{"formula": "HfS2 (P-3m1) with 4.17% of the Hf sites occupied by Re (6.2×10²⁰ cm⁻³)", "case": "non-SOC calculation, bulk layered phase, ordered array of charge-neutral dopants, undoped lattice constants from r2SCAN+rVV10", "xc": "LAK on r2SCAN+rVV10 geometries", "remark": "not checked against measurements", "centroid of the majority-spin Re d resonance in the valence band relative to E_VBM [eV]": -0.22, "bottom of the majority-spin Re d level in the valence band (above the valence band edge) [eV]": -0.36, "majority-spin Re d level top in the VB, measured from the VBM [eV]": -0.10, "Re d level filling (majority spin, valence band) [%]": 100, "share on Re of the majority-spin Re d level in the valence band [%]": 38}